rev-vdW-DF2 run on Nb–ligand bond breaking in Nb(N(CH3)2)5* to form Nb(N(CH3)2)4* and N(CH3)2* on the Si-terminated NbSi2(10-12) slab (remark: an earlier saddle may be higher) finished: Nb-N distance in the transition state (breaking bond) = 3.09 Å, magnitude of the transition state's imaginary frequency (rigid slab) = 36 cm-1, net Bader charge on the adsorbate in the transition state = -0.17 e, zero-point correction to the forward barrier = 0.10 eV